First-principles data

| Crystal | Symmetry | System | Theory | Remark | Top optical phonon [cm-1] |
|---|---|---|---|---|---|
| HfSi2C3 | Imm2 | - | DFT-HSE06 | without LO-TO splitting | 813 |
| SrHgSn | P63mc | -2% uniaxial strain along [0001] | PET-MAD-S 1.6 (machine-learned potential) | without LO-TO splitting | 138 |
| InB$_3$N$_2$As$_2$ | P3m1 | - | PET-MAD-S 1.6 (machine-learned potential) | without LO-TO splitting | 952 |
| NiCu$_2$In$_4$ | R-3m | +3% biaxial strain in the (0001) plane, other dimensions held | PET-MAD-S 1.6 (machine-learned potential) | without LO-TO splitting | 216 |
| ordered In0.25Ga0.25Al0.5N | R-3m | - | DFT-PBEsol | without LO-TO splitting | 718 |
| SrAu2 | Fd-3m | - | SevenNet-l3i5 (machine-learned potential) | without LO-TO splitting | 118 |
| K$_3$O$_4$Cl | I4/mmm | - | DFT-PBEsol | without LO-TO splitting | 1206 |
| Cu2CdSiS2Te2 | C2 | -2% uniaxial strain along [001] | DFT-r2SCAN | without LO-TO splitting | 467 |
| Pd4Au | Immm | +1.5% biaxial strain in the (010) plane, other dimensions held | PET-OMAD-S (machine-learned potential) | without LO-TO splitting | 194 |
| NaRuO$_3$ | P2$_1$/m | - | DFT-PBEsol | without LO-TO splitting | 853 |
| Sc$_5$Co$_4$Cu | P4/mmm | - | DFT-r2SCAN | doubtful: the cells may be in different spin or electronic states, so their differences needn't come from the stated change; without LO-TO splitting | 323 |
| In2AlNAs2 | P3m1 | - | SevenNet-l3i5 (machine-learned potential) | without LO-TO splitting | 616 |